According to PBEsol ΔSCF on r2SCAN+rVV10 geometries, a surface Al atom (bonded to 3 O, and to I of the adsorbate; 0.5 Å above the adsorbate-free surface's top heavy atom) beside reacted TiI4 (split into I3Ti (on Al and O) and I (on Al)) on clean (0001) face of Al2O3 in the alpha phase (adsorbate coverage of 0.73 per nm²) (remark: its lab check passed, but had no case like this; its calibration, in a metal, may not carry over; other products may be lower) has a binding energy Eb of the aluminum 2p3/2 level with respect to the vacuum level of the surface without adsorbates (calibrated to one measured line) of 77.67 eV. According to r2SCAN ΔSCF on r2SCAN+rVV10 geometries, an Al atom (bonded to H and N, and to 2 Ru of the surface) of intact adsorbed AlH3(NMe3) on clean RuAl(110) slab (adsorbate coverage of 1.00 per nm²) (remark: its lab check passed, but had no case like this; partly dissociated, with a bond stretched by over 18%; its calibration, in a metal, may not carry over) has an Al 2p3/2 core-electron binding energy (CEBE) from EF on a scale anchored to one measured line of 72.76 eV.